First-principles data

DD-PBE0 on HSE06 geometries predicts that Lu on Hf's site next to interstitial Li in monoclinic HfO2 [P21/c] (charge +1, spin 1/2, about C1 symmetry, nucleus: O with 3 Hf at 2.04 to 2.17 Å, 2.72 Å from the atom with the most spin) has a ¹⁷O Fermi contact term of -11.1 MHz, a ¹⁷O anisotropic HFCC A_aniso (A∥ = A_iso + 2A_aniso) of -12.6 MHz, an electric quadrupole interaction constant eQV_zz/h of O-17 of -1.39 MHz and a spin-up minus spin-down electron count in the atom's Voronoi cell of 0.073 electrons.

hybrid DFT (HSE06) gives the F(O)–F(i) center in m-ZrO2 (charge +1, spin 1/2, on the O site with 3 Zr at a mean 2.09 Å, about C1 symmetry, nucleus: O with 3 Zr at 2.06 to 2.16 Å, 2.45 Å from the atom with the most spin) a ¹⁷O Fermi contact term of -21.5 MHz, a ¹⁷O anisotropic HFCC A_aniso (A∥ = A_iso + 2A_aniso) of -16.5 MHz, an electric quadrupole interaction constant eQV_zz/h of O-17 of -1.25 MHz, an asymmetry parameter of the electric-field-gradient (EFG) tensor of 0.67, a spin-up minus spin-down electron count in the atom's Voronoi cell of 0.095 electrons and a s-orbital spin population in the atom's PAW sphere of 0.003 electrons.

PBEsol on HSE06 geometries gives Cr on Al's site in α-Al2O3 [R-3c] (charge +1, spin 1, about C1 symmetry, nucleus: O with 1 Cr at 1.85 Å and 3 Al at 1.89 to 2.03 Å, 1.85 Å from the atom with the most spin) a ¹⁷O Fermi contact term of 2.81 MHz, a ¹⁷O anisotropic HFCC A_aniso (A∥ = A_iso + 2A_aniso) of -3.45 MHz, an electric quadrupole interaction constant eQV_zz/h of O-17 of -2.50 MHz and a spin-up minus spin-down electron count in the atom's Voronoi cell of 0.023 electrons.

PBEsol on HSE06 geometries gives the Sc(Hf)–Y(Hf) center in ordered Hf0.5Zr0.5O2 [Pc] (polar orthorhombic phase, Hf and Zr in alternate (001) planes, charge -1, spin 1/2, about C1 symmetry, nucleus: O with 2 Zr at 2.05 to 2.17 Å and 1 Hf at 2.16 Å, 2.82 Å from the atom with the most spin) (remark: this charge is never the stable one) a ¹⁷O Fermi contact term of -3.15 MHz, a ¹⁷O anisotropic HFCC A_aniso (A∥ = A_iso + 2A_aniso) of -3.04 MHz, an electric quadrupole interaction constant eQV_zz/h of O-17 of 1.70 MHz and a spin-up minus spin-down electron count in the atom's Voronoi cell of 0.018 electrons.